With transition-state theory on optB88-vdW//r²SCAN+rVV10, we obtain for the reaction [C5H13O2Si]* + Ru(tmm)(CO)3 → [C5H13O2Si]Ru(tmm)(CO)2* + CO (Ru(tmm)(CO)3 = tricarbonyl(trimethylenemethane)ruthenium) at a full inhibitor layer of trimethoxy(propyl)silane (bound by Si(nPr)(OMe)3 + H* → SiC5H13O2* + CH4O; 2.8 per nm²) on amorphous SiO2 with 4.1 OH per nm² (1.45 nm² cell, gas at 10 Pa) (remark: not checked against measurements; an unconfirmed saddle; one patch of a glass that a learned potential made; the slab has a lower form; with estimated vibrations) an Arrhenius activation energy for reaction from the adsorbed state (250 °C) of 1.59 eV, a log10(k/s⁻¹) from the adsorbed state at 250 °C of -3.4, a lg(k_rev/s⁻¹), T = 250 °C of 9.6 and a log10 of the reactive uptake coefficient at 250 °C of -16.1.